Computed values

With hybrid DFT (HSE06), we obtain for orthorhombic Al1 Mg2 N4 Sb1 in Pmn2_1 a unit cell dimension a of 6.483 Å, a lattice constant b of 5.838 Å, a lattice constant c of 5.276 Å, a ρ_calc of 4.214 g/cm^3, an average nearest-neighbour interatomic distance of 1.946 Å and a shortest center-to-vertex distance in the Mg coordination polyhedron of 2.056 Å. Calculations on hexagonal silica in P6_322 with mBJ yield a median of the energy distribution of optical transitions of 17.69 eV. Calculations on trigonal Ba2 Mn1 O2 S1 Se1 Zn1 in P3m1 (magnetic ordering: ferromagnetic) with DFT-PBEsol yield a cell volume per atom of 21.9 Å^3/atom. Calculations on rhombohedral Ag1 Al4 Co2 Ir1 in R-3m with DFT (r2SCAN) yield a ΔHf of -0.44 eV/atom. Calculations on rhombohedral Cd5 Hg2 Se7 in R3m with Stillinger-Weber (force field) yield a polycrystalline shear modulus in the Voigt-Reuss-Hill approximation of 27.23 GPa, an isotropic Young's modulus in the Voigt–Reuss–Hill (VRH) scheme of 69.75 GPa, an elastic stiffness constant C11 of 92.27 GPa, an elastic stiffness constant C12 of 34.81 GPa, an elastic stiffness constant C13 of 31.88 GPa and an elastic stiffness constant C33 of 95.23 GPa. Calculations on triclinic C6H8Cl6Cu2N4 in P-1 (-2.4% isotropic strain within the (001) plane) with r2SCAN+D4 (remark: not the ground state) yield a maximum site-projected spin moment of 0.582 μB. Calculations on tetragonal Nb1 O5 Sb1 in P4/nmm with DFT (r2SCAN) yield a hole effective mass (harmonic mean over directions) of 2.695 mₑ. With DFT-PBEsol, we obtain for MgSiO3 post-perovskite in Cmcm (+1.2% uniaxial strain along [100]) a strain energy of 1.917 meV atom⁻¹ and an axial stress under uniaxial loading (tensile positive) of 6.640 GPa. Calculations on a sheet of CdBr2 (+2% uniaxial strain in its plane, at right angles to a shortest lattice vector) with BLYP yield an E_vac − E_VBM of 7.19 eV. With DFT-PBEsol, we obtain for orthorhombic Ba1 P2 Ti1 in Cmcm a ΔHf of -1.03 eV/atom. With GW (G0W0 from PBEsol), we obtain for trigonal Bi1 Ge2 Sc1 Te5 in P3m1 a calculated Eg (direct) of 0.919 eV. Calculations on rhombohedral As1 Ga2 O7 P1 Sr1 in R3 with HSE06+BSE yield a binding energy of the first direct exciton of 1.026 eV, an energy of the lowest optically active exciton of 4.055 eV and a RI at 589 nm (incl. excitons) of 1.881. With PET-OMAD-S (machine-learned potential), we obtain for orthorhombic Ag6 Al6 Mo1 Ti2 W1 in Fmmm (under uniaxial strain of -2.4% in the [010] direction) a cell volume per atom of 15.8 Å^3/atom. Calculations on tetragonal Au5 Ir3 in P4/mmm (in the Ir3Rh5 lattice) with hybrid DFT (HSE06) yield a calculated bandgap energy of 0.00 eV. With PET-OMat-S (machine-learned potential), we obtain for Nb6Ni7 mu phase a cell volume per atom of 14.0 Å^3/atom. With TASK, we obtain for triclinic C17H22B10 in P-1 (pressurized to 2 GPa) a hole effective mass (harmonic mean over directions) of 3.713 mₑ.